Calculated properties

DFT (PBEsol) run on Rb2PdAsP in P21/m finished: volume = 28.9 A^3/atom
hybrid DFT (HSE06) run on InAlGa2As4 in Amm2 finished: volume = 24.3 A^3/atom
Stillinger-Weber (force field) run on CdHg2ZnSTe3 in Amm2 finished: volume = 29.8 A^3/atom
DFT (LDA) run on ordered Al0.25Ga0.75P in P3m1 finished: volume = 20.1 A^3/atom